First-principles data

Neutral V_Pt in Li8BaPt4 (I4/mmm, No. 139) was studied in r²SCAN, where its total magnetic moment difference (cell with one vacancy minus perfect cell) equals 0.00 Bohr magnetons.

Within r²SCAN, neutral V_Sc in ScSiS3 (C2/m, No. 12) is found to have a total magnetic moment difference (cell with one vacancy minus perfect cell) of 1 Bohr magnetons.

Within r²SCAN, neutral V_Zr in Ba2ZrNbO6 (P-3, No. 147) is found to have a total magnetic moment difference (cell with one vacancy minus perfect cell) of 0.00 Bohr magnetons.

Within r²SCAN, neutral V_S in LiCa3GaAs2S2 (P2/m, No. 10) is found to have a total magnetic moment difference (cell with one vacancy minus perfect cell) of 0.00 Bohr magnetons.

Neutral V_Ti in Ca12Ti11H2O33 (P1, No. 1) was studied in r2SCAN+U, where its total magnetic moment difference (cell with one vacancy minus perfect cell) equals 0.00 Bohr magnetons.

Within r²SCAN, neutral V_Gd in Sr6Gd12Al12O41 (Cm, No. 8) is found to have a total magnetic moment difference (cell with one vacancy minus perfect cell) of 6 Bohr magnetons.

A neutral As vacancy in OsAsSe (P21/c) was studied in r2SCAN+rVV10, where its total magnetic moment difference (cell with one vacancy minus perfect cell) equals 0.98 Bohr magnetons.

Neutral V_Y in Y5Co4Ga3 (Pm, No. 6) was studied in r²SCAN, where its total magnetic moment difference (cell with one vacancy minus perfect cell) equals 0.85 Bohr magnetons.

Within r2SCAN+rVV10, neutral V_Te in Ca3MgCdSb2Te2 (R3m, No. 160) is found to have a total magnetic moment difference (cell with one vacancy minus perfect cell) of 0.00 Bohr magnetons.

Neutral V_O in CeSc3In4(BO3)8 (R-3, No. 148) was studied in HSE06, where its total magnetic moment difference (cell with one vacancy minus perfect cell) equals 0.00 Bohr magnetons.

Within r²SCAN, a neutral Ni vacancy in Hf2Ni3Pd3 (P63/mmc) is found to have a total magnetic moment difference (cell with one vacancy minus perfect cell) of 0.00 Bohr magnetons.

Neutral V_O in NaTlCu12Al16Th2O48 (Fm-3, No. 202) was studied in r²SCAN, where its total magnetic moment difference (cell with one vacancy minus perfect cell) equals 2 Bohr magnetons.